DFT results

Task: estimate the DFT (LDA) result for the (11-20) surface of trigonal MgCdSTe (No. 156) (8.6 Å slab).
Answer: calculated band gap 1.77 eV